Within PBEsol ΔSCF on HSE06 geometries, a Zr atom (bonded to 7 O at 2.00 to 2.57 Å; 4.2 Å from the defect's centre; 2.9 Å into the amorphous ZrO2 from the interface) at interstitial H (charge -1; 3.1 Å into the amorphous ZrO2 from the interface) in a stack of amorphous ZrO2 on amorphous SiO2 (remark: atoms' shifts narrowly missed their lab check; one small model of the interface) is found to have a ΔE_B(Zr 3d) referenced to the average line position inside the a-ZrO₂ layer without the defect of -0.29 eV, a ΔE_init(Zr 3d) relative to the mean binding energy inside defect-free a-ZrO₂ of -0.34 eV and a core-hole relaxation contribution to the Zr 3d chemical shift vs. the defect-free a-ZrO₂ interior average of 0.05 eV.
An Ag_{Zr} center in baddeleyite (zirconium dioxide) (charge -3, atom: Zr with 7 O at 1.93 to 2.33 Å, 3.9 Å from the defect) was studied in HSE06 ΔSCF on r2SCAN geometries (remark: such values missed their lab check, which had only other elements), where its ΔE_B(Zr 3d) relative to the perfect crystal equals -0.87 eV.